Computed values

Compound  Space group  Case  Functional  Result
AuCu2  P6_3/mmc  neutral V_Cu defect (6-fold site), 36 atoms per supercell  r2SCAN+SOC  density of states within about 0.4 eV of the Fermi energy 0.306 states/eV per atom
TaNbNi2  Imma  -  HSE06  density of states within about 0.4 eV of the Fermi energy 0.452 states/eV per atom; Voigt–Reuss–Hill shear modulus 87.76 GPa; isotropic Young's modulus in the Voigt–Reuss–Hill (VRH) scheme 232.4 GPa; maximum zone-centre vibrational frequency of the computational cell 249.8 cm^-1; alloy formation enthalpy from the P4/nmm parent compounds TaNi and NbNi -0.733 meV atom⁻¹; polycrystalline Poisson's ratio ν (Hill average) 0.324
MgAu2ZnAl  P3m1  neutral Al_Mg defect, 30 atoms per supercell  WC  density of states within about 0.4 eV of the Fermi energy 0.249 states/eV per atom
GdAuCu4  F-43m  -  HLE17  density of states within about 0.4 eV of the Fermi energy 1.135 states/eV per atom; spin polarization near the Fermi level -67.75 %; largest local spin magnetic moment μ_spin 6.596 μ_B